RuAl intermetallic [Pm3̄m], isolated 0.63 nm thick (110) slab, 3-atomic-layer slab, ordered F adsorption on the top side at a coverage of 7.9 × 10¹⁴ atoms/cm² by r2SCAN (remark: this method missed its lab check on elements' work functions) => mean work function φ (upper and lower surfaces) 4.91 eV
gaseous GaHCl, name: chlorohydridogallium by ωB97M-V//ωB97X-D3(BJ) (remark: not checked against measurements) => IP_vert 8.63 eV, adiabatic ionization energy 7.50 eV, EA (vertical) 1.44 eV, adiabatic electron affinity EA_ad 1.99 eV, vertical detachment energy of the anion 2.39 eV